We ran RPBE//r2SCAN+rVV10 on the reaction SiHCl3(g) → SiHCl2* + Cl* (dissociative adsorption) at the two atoms of one dimer (bare Si and bare Si) on otherwise chlorine-terminated Si(001) 2x1 surface (2.36 nm² surface cell) (remark: not checked against measurements) and found that its E_ads before reaction (negative = bound) is 0.23 eV and its reaction energy relative to the separated reactants is -0.93 eV.